Computed values

We ran G₀W₀@r2SCAN on orthorhombic BiSTe2 (Cmcm) (start: r²SCAN) and found that its lifetime of electrons at 2 eV by G0W0 is 7.9 fs, its inelastic mean free path of electrons at 2 eV by G0W0 is 5.5 nm, its lifetime of holes at 2 eV by G0W0 is 8.2 fs, its inelastic mean free path of holes at 2 eV by G0W0 is 4.3 nm and its inelastic mean free path of electrons at 5 eV by G0W0 is 2.2 nm. When cubic Ba2NbO6Ta (Fm-3m) is calculated with r2SCAN+rVV10, the density is 7.84 g/cm³, the energy above competing phases is 12 meV/atom, the cohesive energy is 6.88 eV/atom and the states at Fermi level is 0.25 per eV per atom. We ran r2SCAN's bands fitted to HSE06's (with spin-orbit coupling) on orthorhombic BiLa2O2 (Cmcm) (temperature: 300, bands: hse06, doping: 20) and found that its band gap of the bands used, in HSE06 with spin-orbit coupling, negative for an overlap is -0.01 eV. We ran ensemble Monte Carlo (on r2SCAN's valleys corrected by HSE06) on tetragonal AlInP2 (P-4m2) (bands: hse06, direction: fastest, kelvin: 300, field: 100, length: 50) and found that its maximum drift velocity of electrons is 1.30 10⁷ cm/s, its field at which electrons reach 90% of their maximum velocity is 61 kV/cm, its fall of the electrons' velocity between the field of its maximum and twice that field is 16 %, its drift velocity of electrons at 100 kV/cm is 1.30 10⁷ cm/s, its mean energy of electrons at 100 kV/cm is 0.178 eV and its mean velocity of electrons over their first 50 nm at 100 kV/cm is 1.39 10⁷ cm/s. When trigonal SbSeSn (P3m1) is calculated with r2SCAN+rVV10, the formation energy is -0.27 eV/atom. We ran G₀W₀@r2SCAN on PtGe2 (Pnnm) and found that its lifetime of electrons at 2 eV by G0W0 is 10.6 fs, its inelastic mean free path of electrons at 2 eV by G0W0 is 8.5 nm, its inelastic mean free path of electrons at 5 eV by G0W0 is 2.6 nm, its lifetime of holes at 2 eV by G0W0 is 6.0 fs and its inelastic mean free path of holes at 2 eV by G0W0 is 2.9 nm. We ran r2SCAN on hexagonal platinum(II) sulfide (P6222) and found that its formation energy is -0.24 eV/atom. Measurements on PtS (cooperite, P42/mmc) find a formation enthalpy of -82.43 kJ/mol (298.15 K). We ran r2SCANh on orthorhombic FLa3N4Si (Pnma) and found that its electronic permittivity is 6.04, its lowest optical vibration at Γ is 72 cm⁻¹ and its highest vibration at Γ, with the longitudinal shift is 916 cm⁻¹.